Calculated properties

Crystal & Symmetry & Functional & Volume [Å³ per atom] \\
\hline
BaRh4P4 & P4/mmm & r2SCAN+rVV10 & 19 \\
MoCoCl5 & No. 12 & DFT-PBE & 29 \\
CdGeN2 & No. 33 & DFT (r2SCAN) & 13 \\